DFT results

| compound | symmetry | theory | result |
|---|---|---|---|
| orthorhombic C₁₆H₁₂N₂O₈Zn | Fdd2, No. 43 | r²SCAN+rVV10 | Bader partial charge averaged over N sites -1.32 e; Bader partial charge averaged over H sites 0.13 e; Bader partial charge averaged over Zn sites 1.39 e; Bader partial charge averaged over C sites 0.60 e; Bader partial charge averaged over O sites -1.25 e |
| monoclinic Tl₃Ca₂US₆ | C2/m, No. 12 | r²SCAN+rVV10 | Bader partial charge averaged over Tl sites 0.61 e; Bader partial charge averaged over Ca sites 1.51 e; Bader partial charge averaged over U sites 2.16 e; Bader partial charge averaged over S sites -1.17 e |
| tetragonal Hf₂Ge | I4/mcm, No. 140 | DFT-r2SCAN | Bader partial charge averaged over Hf sites 0.80 e; Bader partial charge averaged over Ge sites -1.60 e |
| In8GaBi2 | C2/m | DFT-r2SCAN | Bader partial charge averaged over In sites 0.10 e; Bader partial charge averaged over Ga sites -0.15 e; Bader partial charge averaged over Bi sites -0.32 e |